InZr4S8 (R-3m)
functional: r²SCAN+rVV10
mean atoms-in-molecules (AIM) basin volume for In: 24.6 Å3
mean atoms-in-molecules (AIM) basin volume for Zr: 12.6 Å3
mean atoms-in-molecules (AIM) basin volume for S: 30.0 Å3

HfNi4Cu (F-43m)
functional: DFT-r2SCAN
calculated bandgap: 0.0 eV

Ti2NbMo (Cmcm)
functional: DFT-r2SCAN
remark: metallic, and in good metals electrons carry most of the heat
bulk modulus divided by modulus of rigidity: 4.59
longitudinal acoustic velocity: 5.31 km s⁻¹
shear wave velocity: 2.18 km s⁻¹
mean sound speed: 2.47 km s⁻¹
θ_Debye: 287 K
lower limit of lattice thermal conductivity: 0.82 W/mK

ErNiC2 (Amm2)
functional: DFT-r2SCAN
smallest carbon–carbon separation d_min: 1.37 Å
nearest-neighbour bond length d(Ni–C): 1.92 Å
nearest-neighbour bond length d(Er–C): 2.60 Å

Sc3RuIr2Ge3 (Amm2)
functional: DFT-r2SCAN
elastic constant C11: 241 GPa
elastic constant C12: 120 GPa
elastic constant C13: 116 GPa
elastic constant C22: 310 GPa
elastic constant C23: 114 GPa
elastic constant C33: 297 GPa

BiCrS2 (P2/c)
functional: DFT-r2SCAN
cell volume per atom: 22 A^3/atom

Cs2NbTe3 (Cmcm)
functional: r²SCAN+rVV10
nearest-neighbour bond length d(Nb–Te): 2.62 Å
nearest-neighbour bond length d(Cs–Te): 3.78 Å

Ca3Mg4Au4 (Immm)
functional: DFT-r2SCAN
CIE 1976 lightness: 88
a*: 1
b* value: 8
C*_ab: 8